Simulation summary

At the LAK on r²SCAN geometries level, an O atom (bonded to 2 In, 1 Ga and 1 Zn; 3.81 Å from the defect) at an O vacancy holding two H (charge +2; as one H on metal and a hydroxyl; the missing O was bonded to 1 In and 2 Ga; nearest metals Ga at 1.9 Å, Ga at 2.1 Å, In at 2.3 Å, Zn at 2.9 Å and Zn at 3.1 Å) in amorphous InGaZnO4 (remark: such values missed their lab check; a learned potential made the glass; includes a lasting rearrangement of the glass) shows an electric quadrupole coupling constant C_Q of the O-17 nucleus of 4.66 MHz.